Calculated properties

DFT (PBEsol) gives the band of the O-H stretch of OH bonded to Zr (the highest in wavenumber of 3 such; one mode per cell) at the reacting site before the step Zr-O-H* + Hf(NMe2)4 → Zr-O-Hf(NMe2)3* + HNMe2 (earlier: ZrCl4 binds at O-H and loses Cl as HCl, then H2O replaces the grafted group's Cl with OH, releasing HCl (three times)) on hydroxylated (101) face of α-cristobalite SiO2 with 4.9 OH nm⁻² present as single silanols (1.6 nm² cell) a mean length of the stretching bonds of 0.965 Å.